Simulation summary

According to DFT (r2SCAN), Li3Hg2Tl [P4/mmm, #123] has a lightness in the CIE L*a*b* color space of 89, an a* value of 4, a b* coordinate in CIELAB colour space of -3 and a chroma in the CIE L*a*b* colour space of 5.
At the r²SCAN+rVV10 level, La4BiTe7 [P-4m2, #115] shows a lightness in the CIE L*a*b* color space of 60, an a* value of 0.00, a b* coordinate in CIELAB colour space of -8 and a chroma in the CIE L*a*b* colour space of 8.
At the DFT (r2SCAN) level, ZnIn [P2_1/m, #11] shows a lightness in the CIE L*a*b* color space of 92, an a* value of 0.00, a b* coordinate in CIELAB colour space of -2 and a chroma in the CIE L*a*b* colour space of 2.
According to DFT (r2SCAN), ZrNiRu2B [P4/mmm] has a lightness in the CIE L*a*b* color space of 78, an a* value of -2, a b* coordinate in CIELAB colour space of 1 and a chroma in the CIE L*a*b* colour space of 2.
At the r²SCAN+rVV10 level, AgBi3 [Imm2, #44] shows a lightness in the CIE L*a*b* color space of 87, an a* value of -3, a b* coordinate in CIELAB colour space of 3 and a chroma in the CIE L*a*b* colour space of 4.
According to DFT (r2SCAN), ZrMoSb4 [Cm] has a lightness in the CIE L*a*b* color space of 76, an a* value of 0.00, a b* coordinate in CIELAB colour space of 0.00 and a chroma in the CIE L*a*b* colour space of 0.00.
According to DFT (r2SCAN), UOTe [P4/nmm] has a lightness in the CIE L*a*b* color space of 67, an a* value of 0.00, a b* coordinate in CIELAB colour space of 2 and a chroma in the CIE L*a*b* colour space of 2.
At the DFT (r2SCAN) level, Sc2IrSi2 [C2/m, #12] shows a lightness in the CIE L*a*b* color space of 73, an a* value of 1, a b* coordinate in CIELAB colour space of 0.00 and a chroma in the CIE L*a*b* colour space of 1.
According to DFT (r2SCAN), VW4Cr5 [P4/mmm] has a lightness in the CIE L*a*b* color space of 81, an a* value of 0.00, a b* coordinate in CIELAB colour space of 2 and a chroma in the CIE L*a*b* colour space of 2.
At the DFT (r2SCAN) level, rhodium ditelluride (RhTe2) [C2/m, #12] shows a lightness in the CIE L*a*b* color space of 78, an a* value of 0.00, a b* coordinate in CIELAB colour space of -2 and a chroma in the CIE L*a*b* colour space of 2.
At the DFT (r2SCAN) level, Rh2SnAs [Pmn2_1, #31] shows a lightness in the CIE L*a*b* color space of 76, an a* value of 1, a b* coordinate in CIELAB colour space of 1 and a chroma in the CIE L*a*b* colour space of 2.
According to DFT (r2SCAN), Sr2Au6Al3 [R-3c, #167] has a lightness in the CIE L*a*b* color space of 82, an a* value of -2, a b* coordinate in CIELAB colour space of 7 and a chroma in the CIE L*a*b* colour space of 7.
According to DFT (r2SCAN), Sr2Pt6SiP [R-3m, #166] has a lightness in the CIE L*a*b* color space of 75, an a* value of 0.00, a b* coordinate in CIELAB colour space of 1 and a chroma in the CIE L*a*b* colour space of 1.
According to r²SCAN+rVV10, CuBr3 [P-1, #2] has a lightness in the CIE L*a*b* color space of 62, an a* value of 6, a b* coordinate in CIELAB colour space of -4 and a chroma in the CIE L*a*b* colour space of 7.
At the DFT (r2SCAN) level, ordered MgIn1.5Ga0.5 [Pmm2, #25] shows a lightness in the CIE L*a*b* color space of 94, an a* value of 1, a b* coordinate in CIELAB colour space of 2 and a chroma in the CIE L*a*b* colour space of 2.
At the DFT (r2SCAN) level, Mg5Au6In [Immm] shows a lightness in the CIE L*a*b* color space of 94, an a* value of 0.00, a b* coordinate in CIELAB colour space of 0.00 and a chroma in the CIE L*a*b* colour space of 1.